Relaxed structures from a DFT study of an Al vacancy near the interface of Si3N4 on the polar faces of Al0.25Ga0.75N

They can include metastable forms and reference structures, such as a clean host or a free molecule. Learned potentials proposed many of the starting structures, and made any amorphous part.

A periodic cell (Al39Ga110H42N292Si100, charge -3), relaxed in HSE06:
583
Lattice="11.0371 11.4701 0 -11.9201 11.4701 0 -0.3003 -0.2072 23.7841" pbc="T T T"
H -4.036 10.244 0.02
N -1.012 1.29 0.168
Si 0.833 1.85 0.354
N -2.246 4.365 0.545
N -1.703 12.666 0.473
N -0.382 18.114 0.529
N 0.039 6.654 0.588
N -2.729 15.888 0.68
N 5.678 16.508 0.735
N 2.158 8.901 0.848
N -0.891 9.675 0.848
N -7.161 11.081 0.778
N 4.347 11.077 0.755
N -4.894 13.448 0.815
N 6.624 13.462 0.782
N 3.412 14.179 0.826
N 0.324 14.998 0.834
N -5.803 16.501 0.782
N -1.289 21.179 0.807
N -3.14 7.366 0.936
N -6.208 8.049 0.921
N 5.301 8.06 0.915
N -8.037 14.17 0.851
N -3.572 18.861 0.917
N 1.707 20.401 0.856
N 3.131 5.808 1.015
N -3.968 10.407 1.013
N 7.594 10.48 0.984
N -10.272 11.944 0.976
N 1.224 11.883 0.972
N 2.684 17.287 0.97
Ga -2.642 2.542 1.182
N 0.866 3.329 1.183
Ga -0.361 4.738 1.169
Ga -3.15 13.972 1.248
Al -2.192 10.962 1.336
Al 9.401 11.073 1.265
Ga -1.744 19.361 1.33
Ga -3.563 5.54 1.387
Ga 1.796 7.038 1.368
Ga -1.298 7.83 1.369
Al -10.606 10.237 1.446
Al 0.867 10.179 1.425
Ga -5.35 11.732 1.4
Ga 6.162 11.753 1.379
Ga 2.96 12.355 1.43
Al -0.011 13.146 1.351
Ga -6.21 14.66 1.398
Ga 5.295 14.667 1.357
Ga 2.162 15.568 1.446
Ga -0.952 16.354 1.389
Ga -4.066 17.06 1.442
Al 4.359 17.741 1.448
Ga 1.371 18.54 1.366
Ga 2.587 4.077 1.463
Al 4.793 6.278 1.464
Ga -4.455 8.615 1.55
Ga 7.05 8.682 1.518
Ga -7.544 9.338 1.505
Ga 3.935 9.328 1.485
Ga -8.513 12.393 1.485
N -2.631 2.512 3.202
N -0.478 4.856 3.221
N 9.286 10.96 3.197
N -3.611 5.532 3.327
N -1.351 7.851 3.323
N 0.891 10.079 3.337
N -2.217 10.942 3.252
N 6.127 11.679 3.338
N -0.056 13.23 3.272
N -3.093 13.991 3.26
N 5.254 14.791 3.326
N -0.928 16.326 3.306
N -1.78 19.332 3.29
N 0.475 21.553 3.333
N 2.661 4.075 3.444
N -6.619 6.327 3.371
N 4.879 6.347 3.385
N 1.766 7.123 3.383
N 6.992 8.638 3.432
N -7.543 9.318 3.431
N 3.932 9.329 3.416
N -5.352 11.667 3.363
N -8.378 12.416 3.411
N 3.086 12.425 3.379
N -6.213 14.79 3.367
N 2.161 15.525 3.397
N -4.058 17.03 3.37
N 1.322 18.586 3.368
N -4.499 8.608 3.46
N 0.427 1.706 3.627
Ga 0.842 3.499 3.83
Ga -1.313 1.256 3.944
Ga -2.189 4.288 3.896
Al 3.08 5.837 3.911
Ga -0.9 9.642 3.94
Ga 7.515 10.458 3.937
Ga 1.277 11.917 3.905
Ga -1.793 12.715 3.946
Ga -4.892 13.479 3.922
Ga 6.615 13.491 3.881
Ga -2.691 15.764 3.949
Al 5.695 16.521 3.946
Al 2.632 17.3 3.905
Ga -1.328 21.151 3.921
Ga -0.004 6.57 3.957
Ga -3.114 7.324 3.966
Al -6.229 8.075 4.016
Al 5.259 8.092 4.003
Al 2.17 8.85 3.994
Ga -3.992 10.429 3.971
Ga -7.09 11.142 4.045
Ga 4.39 11.146 4.015
Ga -10.191 11.927 3.976
Ga -7.986 14.235 4.004
Ga 3.501 14.227 3.967
Ga 0.388 14.995 3.955
Al -5.8 16.529 3.975
Ga -0.446 18.09 3.985
Ga -3.557 18.83 3.966
Al 1.733 20.327 4
N -5.342 5.042 5.84
N 2.584 17.31 5.84
N -1.396 1.219 5.931
N 0.817 3.584 5.92
N -2.196 4.301 5.876
N 3.038 5.86 5.856
N -0.006 6.565 5.934
N -3.121 7.357 5.911
N -6.259 8.125 5.898
N 5.226 8.136 5.888
N -9.283 8.841 5.904
N 2.193 8.86 5.902
N -0.917 9.656 5.894
N -4.026 10.452 5.929
N 7.453 10.456 5.901
N 1.278 11.934 5.888
N -1.798 12.699 5.903
N -4.903 13.424 5.907
N 6.57 13.433 5.871
N 3.479 14.223 5.915
N 0.356 15.016 5.915
N -2.644 15.771 5.904
N -5.783 16.514 5.866
N -0.448 18.029 5.939
N -3.558 18.834 5.908
N -1.354 21.126 5.879
N -7.067 11.122 6
N 4.4 11.133 5.973
N -10.153 11.895 5.965
N -7.987 14.215 5.954
Ga 0.419 1.757 6.447
Ga -2.694 2.507 6.501
Ga 2.587 4.058 6.504
Al -0.457 4.8 6.503
Ga -3.569 5.549 6.478
Ga -6.675 6.314 6.502
Ga 4.799 6.325 6.512
Al 1.745 7.092 6.48
Ga -1.336 7.865 6.52
Ga -4.474 8.639 6.503
Ga 7.003 8.654 6.492
Al -7.556 9.363 6.526
Al 3.923 9.366 6.513
Ga 0.859 10.146 6.545
Ga -2.242 10.914 6.549
Ga 9.235 10.922 6.545
Al -5.34 11.681 6.541
Al 6.14 11.689 6.507
Ga 3.04 12.435 6.545
Ga -3.137 13.969 6.515
Ga -6.225 14.729 6.54
Ga 5.257 14.728 6.507
Ga 2.153 15.52 6.507
Al -0.915 16.273 6.518
Ga -4.024 17.033 6.495
Al 1.308 18.56 6.485
Ga -1.781 19.352 6.524
Ga -10.615 10.139 6.566
Ga -8.423 12.434 6.592
Ga -0.031 13.208 6.551
N -0.474 4.798 8.417
N -3.636 5.556 8.423
N 1.743 7.096 8.383
N 6.961 8.627 8.443
N -7.538 9.328 8.421
N 3.941 9.328 8.408
N -5.362 11.687 8.45
N 6.114 11.688 8.419
N -0.914 16.258 8.416
N -4.077 17.023 8.436
N 1.302 18.561 8.379
N 0.438 1.703 8.499
N -2.712 2.511 8.453
N 2.638 4.012 8.49
N -6.635 6.313 8.468
N 4.847 6.316 8.48
N -1.357 7.912 8.472
N -4.516 8.628 8.454
N -10.617 10.178 8.539
N 0.862 10.19 8.523
N -2.253 10.912 8.507
N 9.227 10.906 8.501
N 2.998 12.471 8.513
N -0.009 13.169 8.527
N -3.148 13.97 8.463
N -6.266 14.756 8.506
N 5.205 14.755 8.474
N 2.185 15.476 8.473
N -1.798 19.378 8.47
N -8.464 12.474 8.557
Ga -2.26 4.316 9.018
Al -5.354 5.032 9.038
Ga -0.023 6.601 9.023
Ga -3.145 7.359 9.012
Al -6.239 8.087 9.027
Al 5.238 8.086 9.027
Ga 4.329 11.133 9.047
Ga -2.707 15.779 9.028
Ga -0.465 18.072 9.02
Ga -3.591 18.831 9.009
Ga -1.361 1.243 9.074
Ga 0.861 3.51 9.103
Ga 3.037 5.812 9.096
Ga -9.308 8.853 9.113
Ga 2.171 8.853 9.107
Ga -4.039 10.408 9.098
Ga 7.443 10.41 9.075
Ga -7.149 11.133 9.08
Al -10.192 11.932 9.147
Ga -1.818 12.704 9.111
Ga -4.928 13.47 9.108
Ga 6.556 13.472 9.075
Al -8.006 14.236 9.119
Al 3.474 14.227 9.087
Ga 0.417 14.984 9.122
Al -5.8 16.504 9.06
Ga 2.597 17.282 9.082
Ga -0.903 9.687 9.194
Al 1.293 11.921 9.159
Ga -1.346 21.162 9.192
N -2.275 4.32 10.945
N -5.343 5.001 10.936
N -3.126 7.386 10.926
N -6.26 8.081 10.918
N 5.216 8.077 10.919
N -0.452 18.107 10.945
N -3.569 18.849 10.918
N -1.403 1.295 11.031
N -0.012 6.644 10.952
N 7.433 10.409 11.04
N -7.207 11.042 11.021
N 4.271 11.043 10.989
N 6.6 13.451 11.049
N -8.01 14.243 11.027
N 3.469 14.235 10.989
N -2.717 15.777 10.954
N -5.786 16.469 10.96
N 2.53 17.31 11.031
N 0.828 3.499 11.124
N 2.97 5.842 11.054
N -9.294 8.801 11.081
N 2.184 8.804 11.079
N -4.051 10.414 11.068
N -10.229 11.921 11.079
N 1.254 11.919 11.082
N -1.847 12.762 11.057
N -4.882 13.451 11.086
N 0.384 14.963 11.119
N -0.917 9.752 11.222
N -1.357 21.222 11.211
Ga -0.499 4.865 11.525
Ga -0.946 16.331 11.524
Al 0.359 1.71 11.63
Al -2.684 2.58 11.55
Ga -3.609 5.622 11.573
Ga -6.689 6.267 11.554
Ga 4.785 6.262 11.584
Ga -1.371 7.894 11.625
Ga -4.489 8.591 11.573
Ga 6.987 8.592 11.556
Al -7.547 9.26 11.604
Al 3.932 9.26 11.6
Ga -5.461 11.642 11.627
Ga 6.028 11.638 11.578
Al -0.079 13.174 11.639
Al -3.13 14.044 11.585
Ga 5.235 14.7 11.62
Ga -4.051 17.089 11.58
Ga -1.816 19.368 11.599
Al 1.669 7.071 11.689
Ga 9.135 11.032 11.736
Ga -8.449 12.438 11.711
Ga 3.043 12.434 11.689
Ga -6.251 14.704 11.667
Al 1.232 18.539 11.675
Ga 2.602 4.06 11.812
Ga -2.346 11.024 11.762
Ga 2.166 15.524 11.771
Ga -10.53 10.122 11.861
Ga 0.951 10.114 11.873
H 0.243 1.503 13.211
H -0.192 12.972 13.216
H -8.249 12.59 13.297
H 3.264 12.596 13.272
N -2.543 2.945 13.355
N 6.973 8.263 13.437
N 5.638 11.497 13.406
N -2.981 14.407 13.39
N -1.126 16.661 13.45
N -0.688 5.197 13.457
N -3.409 5.769 13.488
N -6.479 6.099 13.455
N 5.001 6.088 13.492
N -1.492 7.802 13.52
N -4.508 8.269 13.46
N 4.051 8.683 13.549
N -5.866 11.515 13.462
N -3.843 17.231 13.493
N 0.939 18.63 13.545
N -1.936 19.273 13.487
N 1.375 7.155 13.562
N -7.427 8.684 13.553
N 2.486 15.752 13.649
N 2.921 4.29 13.7
N 5.111 14.614 13.724
N -9.903 9.842 13.812
N 1.568 9.83 13.815
N -2.933 11.479 13.827
N 8.563 11.475 13.785
N -6.384 14.616 13.786
H -0.032 4.524 13.883
Si -2.335 4.561 13.91
H -7.22 9.617 13.944
H 4.256 9.613 13.944
H 6.078 14.869 13.949
Si -2.771 16.028 13.929
H -0.468 15.993 13.879
Si -3.092 7.405 14.025
Si -6.001 7.609 14.045
Si 5.483 7.61 14.046
H -5.417 14.868 14.015
Si -3.532 18.875 14
Si -0.667 18.303 14.113
Si -0.222 6.827 14.157
Si 4.084 16.121 14.213
H 0.455 2.649 14.316
Si 2.376 8.342 14.325
H 9.303 10.986 14.338
H -0.01 14.097 14.31
Si -7.41 16.128 14.289
Si 1.93 19.823 14.312
H -2.198 10.981 14.379
Si 5.149 12.825 14.439
Si -4.558 11.213 14.515
Si 6.94 11.205 14.47
Si -6.357 12.838 14.511
Si 8.385 13.198 14.538
Si -3.103 13.199 14.586
N 0.529 3.396 15.014
N 0.09 14.848 15.001
Si -10.572 10.617 15.112
Si 0.885 10.586 15.119
N 6.806 12.871 15.121
Si 1.706 15.372 15.114
Si 2.138 3.934 15.174
N -4.682 12.875 15.178
N -10.409 12.285 15.408
N 1.057 12.262 15.377
N -0.82 10.626 15.544
N -1.246 22.111 15.505
N -2.31 4.297 15.572
N -2.729 15.772 15.594
N -1.396 1.824 15.727
N 5.693 7.676 15.745
N -3.035 7.849 15.733
N 4.201 11.953 15.747
N 2.892 14.207 15.69
N -3.465 19.331 15.697
N -5.812 7.659 15.755
N -4.927 10.188 15.8
N 6.574 10.198 15.767
N -7.315 11.964 15.834
N -1.834 13.292 15.776
N -8.616 14.233 15.769
N -0.408 6.763 15.914
N 4.217 16.303 15.945
N -0.856 18.24 15.859
Si -0.894 3.444 16.008
N 2.801 8.037 16.001
N -8.69 8.051 15.998
Si -1.318 14.912 16.029
N -7.306 16.31 16.031
Si -0.12 0.801 16.122
Si -0.56 12.25 16.15
Si 2.558 12.645 16.131
H -2.47 5.09 16.178
H -2.897 16.554 16.212
N 1.466 16.721 16.237
N 1.883 5.265 16.302
Si -4.466 8.597 16.297
Si 7.035 8.615 16.273
Si -8.975 12.697 16.261
Si -7.132 7.927 16.746
Si 4.369 7.945 16.735
N -10.198 10.032 16.75
N 1.282 10.004 16.743
Si -2.138 19.041 16.744
Si -1.695 7.557 16.786
Si -6.247 10.875 16.803
Si 5.249 10.877 16.764
Si 4.041 14.811 16.836
H 5.933 13.548 16.926
H -5.641 13.58 16.946
Si -7.535 14.841 16.965
Si 0.013 17.205 17.003
Si 3.362 5.45 17.15
Si 0.431 5.698 17.099
Si 2.953 16.862 17.053
Si -0.822 21.665 17.131
Si -0.363 10.17 17.166
N -7.258 9.568 17.39
N 4.227 9.593 17.354
N -0.508 4.168 17.475
Si 2.487 9.129 17.488
Si -8.99 9.157 17.456
N -0.882 15.669 17.471
H -4.732 6.234 17.641
N -6.35 13.844 17.633
N 5.193 13.832 17.57
H -5.138 17.528 17.693
N -0.167 0.31 17.824
N -1.169 8.883 17.808
N 2.129 12.82 17.777
N -1.618 20.368 17.767
N 4.087 6.758 17.948
N -0.605 11.761 17.867
N -9.494 12.965 17.887
N -2.555 17.883 17.931
N 3.563 18.172 17.943
N -2.107 6.408 17.971
N -4.427 8.791 18.006
N 7.125 8.823 17.974
N -5.104 11.614 18.042
N 6.39 11.628 18.004
N 2.991 15.465 18.044
N 3.328 4.053 18.166
H 1.622 12.06 18.201
H -9.992 12.188 18.297
N 0.125 18.202 18.431
H 8.144 13.415 18.472
H -3.194 13.584 18.505
Si -3.633 6.026 18.598
N 0.588 6.539 18.611
Si -4.14 10.373 18.732
Si 7.39 10.418 18.693
Si -4.028 17.446 18.655
Si -1.723 3.846 18.758
Si 2.181 14.19 18.795
N -1.978 2.141 18.863
N -3.429 4.364 18.941
Si -1.904 15.346 18.914
Si 2.369 2.864 18.982
Si -6.049 12.759 19.022
Si 5.427 12.761 18.999
N -2.297 13.658 18.975
Si -1.121 0.702 19.239
N -9.389 8.826 19.183
N 2.035 8.806 19.17
N -3.612 15.877 19.206
Si -1.39 17.973 19.216
Si -0.966 6.418 19.327
N 8.997 10.677 19.296
Si -1.578 12.131 19.282
N -2.529 10.655 19.352
Si 6.576 8.212 19.538
Si -1.389 9.262 19.503
Si -1.817 20.765 19.465
Si -5.022 8.135 19.563
Si 4.346 6.448 19.715
Si 3.775 17.755 19.668
N 4.515 11.425 19.779
N -7.024 11.472 19.792
N 0.8 14.49 19.815
Si 1.119 18.727 19.781
N -1.031 16.442 19.93
N 0.899 2.865 20.026
N -1.054 4.842 19.966
Si 1.655 7.102 19.951
N 3.286 13.756 20.004
N -6.465 16.428 20.035
N 4.867 16.375 20.013
N -4.037 6.858 20.081
N -6.631 7.936 20.106
N 4.988 8.058 20.058
N 6.682 9.84 20.137
N 2.071 17.323 20.113
N -4.422 18.365 20.081
Si -4.504 4.083 20.224
N -1.64 7.754 20.178
N -4.905 9.779 20.154
N -8.399 13.909 20.179
N -5.681 13.978 20.228
N 5.866 13.959 20.229
N -2.036 19.243 20.153
N 1.654 11.764 20.342
Si -4.897 15.519 20.299
N 2.889 6.119 20.361
Si -9.767 10.039 20.441
Si 1.684 10.018 20.388
N -9.808 11.743 20.402
N -0.476 21.323 20.429
N -0.063 9.871 20.452
Si 0.642 16.119 20.459
Si 4.797 9.77 20.609
Si 3.286 12.169 20.649
Si 4.368 14.83 20.622
Si -7.174 14.953 20.619
Si -6.746 9.755 20.656
Si -8.211 12.286 20.666
Si 0.661 13.05 20.9
H -0.865 22.132 20.936
N -0.561 0.819 20.978
H -0.415 10.672 20.981
N -0.961 12.398 21
Si 1.058 1.467 21.077
Si -0.193 3.877 21.094
Si -2.848 7.391 21.331
Si -3.239 18.858 21.311
H -0.317 19.688 21.34
N 0.619 7.293 21.445
H 0.1 8.161 21.369
N 0.23 18.828 21.395
N -8.358 9.844 21.545
N 3.139 9.914 21.474
Si 7.246 10.117 21.747
N -1.721 3.049 21.843
Si -4.267 10.126 21.75
N -4.25 4.416 21.954
N -3.582 11.779 22.014
N 7.855 11.765 21.983
N -4.584 15.766 22.04
H 7.023 12.338 22.13
Si -1.762 1.322 22.179
N -3.338 8.784 22.156
N 8.186 8.76 22.157
N -5.976 10.167 22.243
N 5.523 10.152 22.223
N 0.31 16.292 22.176
N -2.39 17.507 22.215
N -2.061 6.107 22.267
H -4.379 12.333 22.345
N -7.82 12.417 22.33
N 3.603 12.402 22.324
N -7.452 15.136 22.312
N 4.005 15.124 22.273
N 0.38 4.68 22.402
H 5.489 6.142 22.417
H -6.195 6.171 22.41
Si -2.126 12.725 22.374
N 1.199 13.751 22.391
N -1.822 14.502 22.386
Si -0.623 17.708 22.49
N 1.573 1.979 22.643
Si -2.601 4.427 22.551
Si -0.233 6.184 22.551
Si -2.979 15.874 22.683
Si -7.445 10.838 22.804
Si 4.05 10.817 22.781
Si -6.175 16.212 22.807
Si 5.254 16.264 22.759
Si -8.551 13.856 22.915
Si 2.957 13.87 22.89
Si -0.088 14.812 22.893
H -9.554 8.722 23.621
H 1.908 8.664 23.611
H -1.232 9.437 23.61
H -1.608 20.952 23.57
H -3.455 7.299 23.708
H -6.477 7.899 23.686
H 5.014 7.887 23.679
H -3.927 18.8 23.69
H 7.178 10.165 23.774
